Calculated properties

At the PET-MAD-S 1.6 (machine-learned potential) level, Cs2HF (R-3m, no. 166) shows a heat of formation of -1.56 eV per atom. According to PET-MAD-S 1.6 (machine-learned potential), ZrSeTe (P3m1) (remark: doubtful: it includes the strain energy of another functional's geometry) has a heat of formation of -1.30 eV per atom.